Computed values

Calculations on TiSiC2 (P3m1) with WC yield a calculated band gap of 1.06 eV.